Computed values

| Formula | System | Method | net spin moment [μB/atom] |
|---|---|---|---|
| CaFe2SiP | (100) film, about 8 Å thick, with Sr for the outermost Ca | hybrid DFT (HSE06) | 1.00 |